DFT results

α-cristobalite SiO₂(101) with a single-silanol density of 4.9 nm⁻², reaction In-O-H* + SiCl4 → In-O-SiCl3* + HCl (next cycle's ligand exchange; following O-H* + InMe3 → O-InMe2* + CH4 and then O-InMe2* + H2O → O-InMe(OH)* + CH4 and then O-InMe(OH)* + H2O → O-In(OH)2* + CH4; the grafted In is bonded to one O and one OH of the surface), in-plane supercell area of 1.63 nm²
functional: transition-state theory on r2SCAN+rVV10
remark: this method missed its lab check on barriers; a lower path may exist; other bonds change too; the starting surface has a lower form
log10 of the rate of crossing the barrier in s⁻¹ (from the gas at 1 Torr, per free site, 100 °C): 2.1
log10 of the rate of crossing the barrier in s⁻¹ (from the gas at 1 Torr, per free site, 200 °C): 1.8
log10 of the rate of crossing the barrier in s⁻¹ (from the gas at 1 Torr, per free site, 300 °C): 1.7
log10 of the rate of crossing the barrier in s⁻¹ (from the gas at 1 Torr, per free site, 400 °C): 1.6
log10 of the rate constant of crossing the barrier in s⁻¹ (from an intermediate, 100 °C): -2.0
log10 of the rate constant of crossing the barrier in s⁻¹ (from an intermediate, 200 °C): 1.0